Compound; Symmetry; Method; Remark; Total magnetic moment per atom [μB per atom]
monoclinic MgZrNb2S6; Cm, #8; r2SCAN; the magnetic order is undecided; 0.09